Calculated properties

formula, space group, case, method, remark, result
Ta4CoP, "P4/mcc, #124", "Te_P, 1 in every 4 substituted", r²SCAN, -, lattice parameter a 6.166 Å; cell length c 5.033 Å; average distance from the dopant site to its 10 nearest neighbors 2.745 Å; lattice volume change on a per-atom basis 3.225 %
Zr3Co2PtAl3, "P-62m, #189", "Rh_Co, 1 in every 6 substituted", r²SCAN, -, lattice parameter a 7.000 Å; cell length c 3.507 Å; average distance from the dopant site to its 9 nearest neighbors 2.745 Å; lattice volume change on a per-atom basis 1.034 %
Zr3Zn3N, "Fd-3m, #227", "P_N, 1 in every 4 substituted", r²SCAN, -, lattice parameter a 12.25 Å; average distance from the dopant site to its 6 nearest neighbors 2.468 Å; lattice volume change on a per-atom basis 4.178 %
CrMn2Co, "P4/mmm, #123", -, r²SCAN, doubtful, lattice parameter a 2.957 Å; cell length c 5.761 Å
9R-BaRuO3, R-3m, "Pt substituting for Ru (site 1 of 2), 1 in 6", r²SCAN, -, lattice parameter a 5.746 Å; cell length c 21.89 Å; average distance from the dopant site to its 6 nearest neighbors 2.026 Å; lattice volume change on a per-atom basis 1.377 %
HfPd6Al, "P4/mmm, #123", "Sc_Hf, 1 in every 4 substituted", r²SCAN, -, lattice parameter a 3.942 Å; cell length c 7.792 Å; average distance from the dopant site to its 12 nearest neighbors 2.811 Å; lattice volume change on a per-atom basis -0.126 %
Zr2AuAl2, "P4/mbm, #127", "Pd_Au, 1 in every 8 substituted", r²SCAN, -, lattice parameter a 6.584 Å; cell length c 4.324 Å; average distance from the dopant site to its 4 nearest neighbors 2.496 Å; lattice volume change on a per-atom basis -0.235 %
Sc4IrCu2Zn, "R-3m, #166", -, r²SCAN, -, lattice parameter a 4.599 Å; cell length c 22.59 Å; mass density 6.796 g/cm³; avg. NN distance rNN 2.776 Å; shortest interatomic contact 2.743 Å
MgSc2Ir, "Fm-3m, #225", "Mn_Sc, 1 in every 16 substituted", r²SCAN, -, lattice parameter a 6.649 Å; average distance from the dopant site to its 8 nearest neighbors 2.829 Å; lattice volume change on a per-atom basis -1.066 %
silver tricyanomethanide (AgC4N3), "Ima2, #46", "Au_Ag, 1 in every 6 substituted", r2SCAN+D3(BJ), -, lattice parameter a 7.790 Å; b 9.659 Å; cell length c 6.424 Å; lattice volume change on a per-atom basis 0.782 %
TiCo2Al2, "I4/mmm, #139", -, GGA-PBEsol, -, lattice parameter a 2.749 Å; cell length c 17.19 Å
HfSHBr, -, 2D sheet, r²SCAN, -, lattice parameter a 3.523 Å; thickness between the outermost atoms 3.498 Å